Calculated properties

Formula, Symmetry, Theory, Result, observed
Zr₃O₃N₂, "Cm, no. 8", DFT (r2SCAN), electronic permittivity 5.42; ionic permittivity 13.9; refractive index 2.33; birefringence 0.246; reflectance below the gap 0.159; electronic polarisability 16.3 Å³ per formula unit, -
NiAs-type nickel(II) selenide, -, PBEsol+U, electronic permittivity 19.3; ionic permittivity 3.58; refractive index 4.39; birefringence 0.142; reflectance below the gap 0.396; electronic polarisability 6.68 Å³ per formula unit, -
monoclinic Bi₂Te₂O₅(TeO₃)₂, -, DFT (r2SCAN), electronic permittivity 5.01; ionic permittivity 21.9; refractive index 2.24; birefringence 0.078; reflectance below the gap 0.146; electronic polarisability 36.3 Å³ per formula unit, "Bi2Te2O5(TeO3)2 (chekhovichite, P21): refractive index 2.45 (at 589 nm, least principal value)"
strontium magnesium hydride (Sr₂MgH₆), "P3̄m1, no. 164", hybrid DFT (HSE06), electronic permittivity 4.26; refractive index 2.06; birefringence 0.011; reflectance below the gap 0.120; electronic polarisability 13.5 Å³ per formula unit, -